compound & symmetry & case & method & remark & total spin magnetic moment of the cell [μB] & maximum site-projected spin moment [μB] \\
\hline
B20 RuGe & P213 & Te substituting for Ge, 1 in 16 & DFT (r2SCAN) & doubtful & 2 & 0.211 \\
2H-BaNiO₃ & P6₃/mmc & substitutional niobium on the nickel site (Nb(Ni)), 1 in 6 & r²SCAN+rVV10 & - & 1 & 0.463 \\
rhombohedral Ba₂BiTaO₆ & - & substitutional molybdenum on the bismuth site (Mo(Bi)), 1 in 4 & DFT-PBEsol & - & 3 & 1.760 \\
monoclinic RbEuS₂O₈ & C2/c & neutral sulfur vacancy (V(S)), 48-atom cell & DFT-PBEsol & - & 24 & 6.188 \\